1. PbHgSeS in Pm, no. 6: RPA@r2SCAN excess enthalpy over a mechanical mixture of P3m1 PbHgS2 and P3m1 PbHgSe2 4.931 meV/atom